Y6NiIr [Pmc2_1], 193Ir Mössbauer spectrum by r2SCAN => iridium isomer shift referenced to metallic iridium 2.71 mm/s